DFT results

Calculations on perovskite CaTiO3 with 1 Ca replaced by La and 1 Ti by Al in a supercell of 8 formula units (one special quasirandom structure, stress-free) with r2SCAN+rVV10 (remark: not checked against measurements) yield an excess energy over a mechanical mixture of 0.875 perovskite CaTiO3 and 0.125 perovskite LaAlO3 of 33.3 meV per formula unit.